First-principles data

Sn–O bond cleavage in Sn(OH)3-OSn(OH)3 (a cluster model of SnO2) by aqueous NH2OH attacking through its O atom, plus 3 explicit H2O, etchant conc. 1 M, route beginning with attachment of the incoming group to the metal by ωB97M-V/SMD//B3LYP-D4 (remark: this method missed its lab check; the metal has fewer neighbors than in many solids, so may react far more easily than its film; the metal may hold too few waters; ωB97M-V's barriers on metals are below measured ones; forms with a further bridge, which can be much lower, were left out) => Gibbs energy barrier at 25 °C (largest rise from the reactants or any minimum reached first) 41.9 kJ/mol, log10 of the Eyring rate per bond in s⁻¹ (25 °C, 1 mol/L of etchant) 5.5
HCl-mediated Ge–Se bond scission in the GeSe model cluster GeH2(OH)-SeGeH3 in water, 3 additional explicit water molecules, 1 M preassociated etchant, associative pathway by ωB97M-V/SMD//B3LYP-D4 (remark: this method missed its lab check) => Gibbs energy barrier at 25 °C (largest rise from the reactants or any minimum reached first) 57.3 kJ/mol, log10 of the Eyring rate per bond in s⁻¹ (25 °C, 1 mol/L of preassociated etchant) 2.8
the aqueous cleavage of the Si-O bond of Si(OH)2-O in the ring Si(OH)2O(SiH2O) (a cluster model of strained SiO2) by HF2⁻ with NH4⁺, 3 further explicit waters, etchant at 1 mol/L, its parts already together, associative path by PBE0-D3(BJ)/SMD//B3LYP-D4 (remark: this method missed its lab check) => Gibbs energy barrier at 25 °C (largest rise from the reactants or any minimum reached first) 27.3 kJ/mol, log10 of the Eyring rate per bond in s⁻¹ (25 °C, 1 mol/L of preassociated etchant) 8.0
the aqueous cleavage of the Si-O bond of Si(OSiH3)2(OH)-OH (a cluster model of SiO2) by water (helped by H3PO4), 3 further explicit waters, etchant at 1 mol/L, associative path by ωB97M-V/C-PCM//B3LYP-D4 (remark: this method missed its lab check) => Gibbs energy barrier at 25 °C (largest rise from the reactants or any minimum reached first) 81.3 kJ/mol, log10 of the Eyring rate per bond in s⁻¹ (25 °C, 1 mol/L of etchant) -1.4
the aqueous cleavage of the Ga-N bond of Ga(OH)2(H2O)-NHGa(OH)2(H2O) (a cluster model of GaN) by H2O2 (keeping its O-O bond), 3 further explicit waters, etchant at 1 mol/L, a path on which the metal first binds the new group by ωB97M-V/SMD//B3LYP-D4 (remark: this method missed its lab check; the metal has fewer neighbors than in many solids, so may react far more easily than its film; the metal may hold too few waters; ωB97M-V's barriers on metals are below measured ones; forms with a further bridge, which can be much lower, were left out) => Gibbs energy barrier at 25 °C (largest rise from the reactants or any minimum reached first) 76.0 kJ/mol, log10 of the Eyring rate per bond in s⁻¹ (25 °C, 1 mol/L of etchant) -0.5
H3O⁺-mediated Si–N bond hydrolysis in SiF3–N(CH3)2 (SiCN cluster model) in aqueous solution, microsolvated by 3 extra waters, 1 mol/L etchant, associative route by PBE0-D3(BJ)/SMD//B3LYP-D4 (remark: this method missed its lab check; ωB97M-V's Si-N barriers are far below those from measured etch rates) => Gibbs energy barrier at 25 °C (largest rise from the reactants or any minimum reached first, even off the path) 49.5 kJ/mol, log10 of the Eyring rate per bond in s⁻¹ (25 °C, 1 mol/L of etchant) 4.1
the aqueous cleavage of the Si-O bond of Si(CH3)(OH)2-OSiH3 (a cluster model of a low-k organosilicate) by OH⁻, 6 further explicit waters, etchant at 1 mol/L, associative path by ωB97M-V/SMD//B3LYP-D4 (remark: this method missed its lab check) => Gibbs energy barrier at 25 °C (largest rise from the reactants or any minimum reached first) 61.1 kJ/mol, log10 of the Eyring rate per bond in s⁻¹ (25 °C, 1 mol/L of etchant) 2.1, log10 of the second-order Eyring rate constant per bond in L mol⁻¹ s⁻¹ (25 °C, dilute limit) 5.1
aqueous cleavage of the Si-Cl bond of Si(SiH3)3-Cl (a cluster model of silicon after a halogen's etch) by water (helped by F⁻), 3 additional explicit water molecules, 1 M etchant, direct pathway without adduct formation by LC-ωPBE-D3(BJ)/SMD//B3LYP-D4 (remark: this method missed its lab check; another of the molecules may react from a side branch more easily; rough, as its top isn't a saddle) => Gibbs energy barrier at 25 °C (largest rise from the reactants or any minimum reached first) 40.7 kJ/mol, log10 of the Eyring rate per bond in s⁻¹ (25 °C, 1 mol/L of etchant) 5.7
H3O⁺-mediated Si–O bond hydrolysis in SiF3–OSi(OH)3 (SiO2 cluster model) in aqueous solution, 2 additional explicit water molecules, 1 M etchant, associative pathway, not the lowest path found by PBE0-D3(BJ)/SMD//B3LYP-D4 (remark: this method missed its lab check; probably too high, as the hydronium must stay beside the bond) => Gibbs energy barrier at 25 °C (largest rise from the reactants or any minimum reached first) 78.3 kJ/mol
aqueous oxidation of the Si-As bond of SiH2(OH)-AsH2 (a cluster model of arsenic-doped silicon) by H2O2 with F⁻, alternative pathway (not the lowest found), stepwise oxidation, +3 explicit H2O, 1 M etchant preassociated by PBE0-D3(BJ)/SMD//B3LYP-D4 (remark: this method missed its lab check) => Gibbs energy barrier at 25 °C (largest rise from the reactants or any minimum reached first) 61.2 kJ/mol
HCl-mediated Ga–N bond scission in the GaN model cluster GaF2(H2O)-NHGa(OH)2(H2O) in water, via initial addition of the incoming ligand to the metal, 1 M etchant as a preformed complex, 3 added explicit waters by r2SCAN-D4/SMD//B3LYP-D4 (remark: this method missed its lab check; the metal has fewer neighbors than in many solids, so may react far more easily than its film; the metal may hold too few waters; ωB97M-V's barriers on metals are below measured ones; forms with a further bridge, which can be much lower, were left out) => Gibbs energy barrier at 25 °C (largest rise from the reactants or any minimum reached first) 57.7 kJ/mol, log10 of the Eyring rate per bond in s⁻¹ (25 °C, 1 mol/L of preassociated etchant) 2.7
Ge–O bond hydrolysis of Ge(OH)3-OH in water, 3 additional explicit water molecules, pure water, associative mechanism by LC-ωPBE-D3(BJ)/SMD//B3LYP-D4 (remark: this method missed its lab check) => Gibbs energy barrier at 25 °C (largest rise from the reactants or any minimum reached first) 63.9 kJ/mol, log10 of the Eyring rate per bond in s⁻¹ (25 °C, in pure water) 1.6